Computed values

Formula & Space group & System & observed & Theory & Remark & Result \\
\hline
Zr3Be2Pb2Si2 & P-3m1 & - & - & DFT (r2SCAN) & - & mean surface energy of the equilibrium shape 1.02 J/m²; share of the equilibrium shape on its main form of face 53 %; flatness of the equilibrium shape 2.33; elongation of the equilibrium shape 1; sphericity of the equilibrium shape 0.81; formation energy of a 5 nm particle -0.357 eV per atom \\
Li$_{3}$Sb(OH)$_{6}$Cl$_{2}$ & No. 166 & - & - & the RPA on parting layers (on PBEsol's orbitals, with r2SCAN+rVV10's spacing and relaxation) & - & exfoliation energy by the RPA 38.6 meV/Å² \\
Tl$_{2}$GeO$_{3}$ & No. 9 & - & - & HISS & - & calculated band gap by HISS 3.55 eV; calculated excess of the least direct gap over the band gap by HISS 0.11 eV \\
In$_{14}$AlSb$_{3}$As$_{12}$ & No. 1 & - & - & hybrid DFT (HSE06) & - & volume 29.3 Å³/atom \\
Zr6Al4N3 & Cmcm & - & - & DFT (r2SCAN) & - & density 5.68 g/cm³; energy above competing phases 81 meV/atom \\
double perovskite Ba$_{2}$ScNbO$_{6}$ & - & F$_{i}$ & - & the study of a defect (r2SCAN, against HSE06's band edges) & - & defect's formation energy in mid-gap, under the growth that favours it 2.72 eV; mid-gap cost of interstitial F from its element -0.59 eV \\
BaPtSi3 & I4mm & (101) surface & - & DFT (r2SCAN) & - & surface energy 0.95 J/m2 \\
1T-Sc$_{2}$CCl$_{2}$ & - & - & - & DFT (r2SCAN) & - & shear modulus 22 GPa; Young's modulus 55 GPa \\
BaCuSi2O6 & Pc & - & - & hybrid DFT (HSE06) & the magnetic order is undecided & magnetic moment 0.00 μB/atom \\
LiCu$_{3}$AlSbO$_{6}$ & No. 15 & - & - & hybrid DFT (HSE06) & - & calculated least direct gap 2.52 eV; calculated band gap with spin-orbit coupling 2.50 eV \\
CrB-type vanadium monoboride & No. 63 & - & formation enthalpy = -138.49 kJ/mol, or -0.71768 eV/atom (298 K) & DFT (r2SCAN) & - & formation energy -0.92 eV/atom \\
TlMgI$_{3}$ & No. 62 & - & - & DFT (r2SCAN) & - & volume 36.5 Å³/atom \\
Hf2GeTe2 & R-3m & elements: metals & - & DFT (r2SCAN) & - & energy of the cheapest swap of two unlike atoms 2.49 eV \\
Cs$_{2}$MgF$_{4}$ & No. 139 & - & - & DFT (r2SCAN) & - & volume 18.4 Å³/atom \\
V$_{3}$Ni$_{2}$Si & No. 227 & (1 1 0) facet, no spin & - & DFT-PBEsol & - & surface energy 2.61 J/m2 \\
CdZnP$_{4}$ & No. 20 & - & - & r2SCAN+rVV10 & - & formation energy -0.23 eV/atom \\